DFT results

Σ5 (210)[001] symmetric tilt CSL boundary in L1₂ Al₃Sc with Al substituted by Ni, solute on the roomiest Al site, 1.12 nm² of boundary per solute atom; r2SCAN meta-GGA (remark: not checked against measurements); segregation energy E_seg (zero: solute substituting in bulk Al₃Sc, negative: bound): -0.96 eV